Calculated properties

Calculations on the SiF₃-OSiH₃ + HF₂⁻ + NH₄⁺ reaction (aqueous, Si-O cleavage, SiO₂ cluster model) (with 3 extra waters treated explicitly, 1 mol L⁻¹ preassembled etchant, via an associative path other than the lowest path identified) with r²SCAN-D4/SMD//B3LYP-D4 (remark: this method missed its lab check) yield a Gibbs energy barrier at 25 °C (largest rise from the reactants or any minimum reached first) of 21.9 kJ/mol.

With r²SCAN+rVV10, we obtain for CF₃COOH on the mono-H-terminated diamond(100)-(2×1) surface, one H per dimer atom (adsorbed without dissociation, 0.99/nm²) (remark: not checked against measurements) an adsorption energy (negative if bound) of -0.36 eV.

Calculations on the product complex of the gas-phase ligand exchange TiCpCl3 + AlH3 → TiHCpCl2 + AlH2Cl (S = 0) with r²SCAN-D4//ωB97X-D3(BJ) (remark: not checked against measurements) yield an enthalpy at 298 K relative to the separated reactants of -125.9 kJ/mol.

Calculations on hexagonal YCuAl intermetallic (space group P-62m) (cell and coordinates from the r²SCAN meta-GGA) with HSE06 yield a ballistic conductance per area (across the (0001) plane) of 0.530 ×10¹⁵ S/m², a ballistic conductance per area (across the (10-10) plane) of 0.440 ×10¹⁵ S/m², a ballistic conductance per area (across the (11-20) plane) of 0.439 ×10¹⁵ S/m² and a ballistic conductance per area (across the (10-11) plane) of 0.561 ×10¹⁵ S/m².

With HSE06 on r²SCAN+rVV10 geometries, we obtain for ZB Ga₀.₇₅Sc₀.₂₅N containing 8.33% lanthanum (cation basis) (zero stress, one Ga₃₂Sc₁₂La₄N₄₈ special quasirandom structure (SQS)) (remark: not checked against measurements) a highest filled level relative to the wurtzite phase's (aligned at the anions) of -0.11 eV and a lowest empty level relative to the wurtzite phase's (aligned at the anions) of -0.20 eV.

Calculations on RhH(PF₃)* → Rh(PF₃)* + H* on Rh(111) with optB88-vdW//rev-vdW-DF2 (remark: this method puts whole depositions too far uphill; a ligand is bound by another atom than usual) yield a reaction energy (each species adsorbed separately) of 0.19 eV.

With rev-vdW-DF2, we obtain for the reaction Al(CH3)* → Al* + CH3* on Al-terminated θ-CuAl2(001) (remark: this method puts whole depositions too far uphill) a reaction energy (each species adsorbed separately) of -0.18 eV.

Calculations on a Zn atom (bonded to 4 O at 1.96 to 2.14 Å) in low-density amorphous InGaZnO₄ (5.24 g/cm³) (pristine, quenched model 5) with r2SCAN (remark: such values missed their lab check; a learned potential made the glass) yield a quadrupole coupling C_Q of ⁶⁷Zn of 18.4 MHz and a field-gradient asymmetry η of 0.84.

With transition-state theory on optB88-vdW//r²SCAN+rVV10, we obtain for bis(2,4-dimethylpentadienyl)ruthenium adsorbed on a full inhibitor layer of acetic acid (bound by AcOH + OH* → C2H3O2* + H2O; 3.4 per nm²), less one molecule per cell, on amorphous SiO₂ with 4.1 OH/nm² (1.45 nm² of surface per supercell) (remark: not checked against measurements; one patch of a glass that a learned potential made; the slab has a lower form; with estimated vibrations) a Arrhenius activation energy of molecular desorption (250 °C) of 0.95 eV, a log10 of the rate constant of molecular desorption in s⁻¹ (150 °C) of 7.6, a log10 of the rate constant of molecular desorption in s⁻¹ (250 °C) of 9.8 and a log10 of the rate constant of molecular desorption in s⁻¹ (350 °C) of 11.2.

Calculations on Mo on Pt's site at the top of the slip by 1/6[11-2] on (111) in Pt (space group Fm-3m) with PBEsol on r²SCAN geometries (remark: not checked against measurements; the reference site may not be converged) yield a segregation energy (on the site nearest the fault plane, negative if bound) of -0.039 eV and a segregation energy (on the lowest site near the fault, negative if bound) of -0.043 eV.

Calculations on an O atom (bonded to 3 Ga; 3.18 Å from the defect) at an O vacancy holding one H (charge +1; as H on metal; the missing O was bonded to 2 Ga and 1 Zn; nearest metals Zn at 1.9 Å, Ga at 2.1 Å, Ga at 2.2 Å, Ga at 3.2 Å and Zn at 3.2 Å) in amorphous Ga-Zn oxide (Ga:Zn = 1:1) with r2SCAN (remark: such values missed their lab check; a learned potential made the glass) yield a quadrupole coupling C_Q of ¹⁷O of 5.36 MHz and a field-gradient asymmetry η of 0.53.

Calculations on a vacancy of O at the 180° domain wall on (010) in polar orthorhombic (Pca21) Hf0.5Zr0.5O2 (with the tetragonal pattern kept and the polar layers in register, cations ordered in planes that alternate along c, charge +2, defect at (0.25, 0.25, 0.25) of the non-polar parent's cell, 4-fold O site, one defect per 53 Å² of wall, wall moving with oxygen staying in its cation tetrahedron) with LDA on r²SCAN+rVV10 geometries (remark: not checked against measurements; the wall slides freely from some places; uncorrected for its images' field, which can attract the wall) yield a highest overall climb for the wall to pass the defect (easier direction) of 0.936 eV and a highest overall climb for the wall to pass the defect (harder direction) of 1.012 eV.

Calculations on CH3C(CH)NH adsorbed on Si-terminated CoSi2(111) with rev-vdW-DF2 yield a N-H bond length within the adsorbate of 1.02 Å.

With HISS, we obtain for defect complex of an oxygen vacancy and an added fluorine atom near the a-HfO₂/a-InGaZn₄O₇ heterointerface (1.8 angstroms inside the HfO₂ (amorphous) from interface 1) (remark: one site in one model; shallow levels aren't counted) a stable charge across the gap of amorphous InGaZn4O7 of 1 e.

With DD-PBE0 on HSE06 geometries, we obtain for a substitutional Ge impurity at the Si site complexed with a Si vacancy defect (GeSi–VSi) in β-Si₃N₄ (charge -1, spin 1/2, about C1 symmetry, nucleus: Ge with 4 N at 1.80 to 1.87 Å, part of the defect, 3.73 Å from the atom with the most spin) a quadrupole coupling eQVzz/h of ⁷³Ge of -42.9 MHz and a net spin on the atom (in its Voronoi cell) of 0.000 electrons.

Calculations on the gas-phase dissociative ionization e⁻ + SiCl2(NCMe) → SiCl2⁺ + MeCN + 2 e⁻ (NCMe: acetonitrile) with CCSD(T)//ωB97X-D3(BJ) (remark: not checked against measurements) yield a thermochemical threshold energy at 0 K of 10.01 eV.

With LAK + Boltzmann transport, we obtain for fcc Ir(111) under a thin melt-quenched TiN layer (layer of 45 atoms per nm², mean of 2 samples, 102 Å² surface cell) (remark: the same calculation in r2SCAN missed its lab check; a learned potential made the layer; so thin a layer can crystallize, which makes the result depend on the cell) a diffuseness 1 - p of electron scattering (share of drift momentum lost, 0 if specular) of 0.684 and an added resistivity times thickness per surface of a thick film of 4.05 μΩ cm nm.

Calculations on the oxidative attack of peracetic acid on the Ge–Si bond of Ge(GeH₃)(SiH₃)(OH)–SiH₃ (a cluster mimicking SiGe) in aqueous medium (3 extra explicit H2O, [etchant] = 1 M, multistep oxidation pathway) with PBE0-D3(BJ)/SMD//B3LYP-D4 (remark: this method missed its lab check; the change with temperature is unreliable; ωB97M-V's barriers for Ge and SiGe are far above those from measured etch rates) yield a log10 of the Eyring rate per bond in s⁻¹ (80 °C, 1 mol/L of etchant) of -0.4.

Calculations on a substitutional In impurity at the Ga site complexed with H in an interstitial position (In_Ga–Hᵢ) in hexagonal GaN (charge state -1, Cs symmetry) with HSE06 at r²SCAN's lattice yield a mean distance from H to 2 Ga neighbours (for the defect's H, 72-site cell, one k-point) of 1.848 Å.

With RPBE at r²SCAN's lattice, we obtain for a substitutional Zr impurity at the Hf site complexed with N in an interstitial position (Zr_Hf–Nᵢ) in monoclinic HfO₂ (space group P2₁/c) (charge +2, C1 symmetry, local vibrational mode: the 2nd highest of 2, an asymmetric O-N-O stretch) (remark: its lab check passed, but had no case like this) a harmonic wavenumber of 890 cm-1.

With HSE06 at r²SCAN's lattice, we obtain for a substitutional Al impurity at the Si site complexed with an O vacancy defect (AlSi–VO) in sinoite (Si₂N₂O) (charge +1, C1 symmetry, atom: the defect's Al, with 3 N as neighbours) a single-atom (Einstein) wavenumber (stiffest axis, with all other atoms held) of 653 cm-1.

With B3LYP-D4/C-PCM, we obtain for the third transition state in the aqueous cleavage of the Si-O bond of Si(OH)-O at a corner of the prism Si6O9, on the edge between its two triangles, whose other corners bear H (a cluster model of SiO2) by water (helped by H3PO4) (3 further explicit waters, etchant at 1 mol/L, associative path; at this point: Si-O breaks and 3 H transfers) a Si-O distance (bond to the leaving group) of 2.064 Å and a magnitude of the imaginary frequency of 666 cm-1.

Calculations on dissociative ionization of gaseous CoBr(CO) to CoBr⁺ + CO + 2e⁻ by electron impact with B2GP-PLYP-D3(BJ)//ωB97X-D3(BJ) (remark: not checked against measurements) yield a thermochemical threshold energy at 0 K of 10.77 eV.

Calculations on gaseous MnO(OH)2 (name: dihydroxooxomanganese) with PBE0-D3(BJ)//ωB97X-D3(BJ) (remark: not checked against measurements; a ground state's spin is unsure) yield an adiabatic ionization energy of 9.86 eV.